{"compound": "cobalt nickel hydride Co3NiH4", "space_group": "Pm-3m", "method": "LDA (VWN)", "remark": "doubtful: it includes the strain energy of another functional's geometry", "alloy formation enthalpy from the Fm-3m parent compounds NiH and CoH [meV atom⁻¹]": 34.08}